Calculated properties

r2SCAN+rVV10 gives a free-standing (011) slab of polar orthorhombic (Pca21) ZrO₂ with 8 cation layers (polar along c, each face carrying 2 × 2 F in place of 2 O per 38 Å²) (remark: not checked against measurements) a parent bulk phase energy with the monoclinic (P21/c) bulk set to zero of 34.8 meV per cation.
PBEsol on r2SCAN+rVV10 geometries gives an unsupported (112) nanosheet comprising 8 cationic layers of t-Hf₀.₅Zr₀.₅O₂ (P42/nmc) (3.6 x 3.6 x 5.2 Å reference cell for hkl, interleaved Hf and Zr planes, top and bottom surfaces each with 4 H₂O adsorbed per 37 Å² cell) (remark: not checked against measurements) a parent bulk phase energy with the monoclinic (P21/c) bulk set to zero of 106.6 meV per cation.